## Mo4W2C3Si3 (P321)
SCAN results
remark: doubtful: it includes the strain energy of another functional's geometry
energy of mixing from Mo2CSi and W2CSi in the P-6m2 structure: -4.280 meV/atom